First-principles data

Task: estimate the r²SCAN result for In$_3$Al$_2$NAs$_3$Sb in Cm, No. 8.
Answer: alloy formation enthalpy from the Cm parent compounds Al$_5$NAs$_3$Sb and In$_5$NAs$_3$Sb -53.58 meV/atom